compound & symmetry & system & functional & remark & result \\
\hline
Ti5Si3 & P63/mcm & O migration by the interstitial mechanism, at the highest saddle for diffusion in three dimensions, O next to 2 Si and 3 Ti & DFT-r2SCAN & - & closest O-Si contact 1.74 angstrom; closest O-Ti contact 1.98 angstrom; distance between the O atom and the closest Si site of the perfect lattice 1.24 angstrom; O jump distance 1.97 angstrom \\
a-Ga-Zn-O (cation ratio Ga:Zn = 2:1) & - & Ga atom (bonded to 4 O; 3.51 Å from the defect) at interstitial H (charge -1; as H on metal; nearest metals Ga at 1.6 Å, Zn at 1.8 Å, Ga at 2.9 Å, Ga at 3.2 Å and Zn at 3.2 Å) & DFT-r2SCAN & such values missed their lab check; a learned potential made the glass; usually not the lowest form at this charge; includes a lasting rearrangement of the glass & C_Q (e²qQ/h) of ⁷¹Ga 11.9 MHz; quadrupolar asymmetry 0.45 \\
gas-phase dissociative electron attachment e⁻ + LaCl2(SMe) → LaCl(SMe)⁻ + Cl & - & - & B2GP-PLYP-D3(BJ)//ωB97X-D3(BJ) & not checked against measurements & 0 K thermochemical threshold energy 4.19 eV \\
Σ3 (110) twist grain boundary in L12 Al3Sc & - & - & DFT-PBEsol & not checked against measurements; the cut leaves faces that lie above the crystal's plain ones & separation work 2.40 J m⁻² \\